DFT results

r2SCAN+rVV10 gives the etch step (*O)3SiF + H2(g) → (*O)2SiHF + *OH (H2 breaking the Si-O back bond) on amorphous SiO2 with a surface OH density of 4.1 nm⁻² (at the Si atom initially bonded to one F (1.58 Å) and three O (1.60, 1.61, 1.63 Å), 1.63 Å bond cleaved, 1.45 nm² surface cell) (remark: one patch of a glass that a learned potential made; one site of one small amorphous model; the reference surface relaxed to a lower form; the surface is metastable, as it has a lower form; charges from the smooth valence density) a total Bader charge of the atoms that came from the gas (at the transition state) of -0.05 e and a total Bader charge of the atoms that came from the gas (with the products adsorbed) of 0.00 e.
r2SCAN+rVV10 predicts that the etch step Cl2(g) → Cl (on 1 N) + Cl (on 1 Si), with the surface's N-Si parted (Cl2 breaking its Cl-Cl bond) on unpassivated β-Si3N4 (10-10) surface (cell area 1.32 nm²) (remark: charges from the smooth valence density) has a total Bader charge of the atoms that came from the gas (with the products adsorbed) of -0.68 e.